DFT results

NbTaC2 (P-6m2, hexagonal)
functional: DFT-PBEsol
E_form: -0.56 eV per atom